Calculations on glassy Zr69B31 (at.%) with DFT-r2SCAN (remark: a learned potential made the glass) yield a density ρ of 6.174 g/cm^3, a mean coordination of 11.42, a bond length (mean) of 2.914 angstrom and an energy of formation from the elements of -0.221 eV per atom.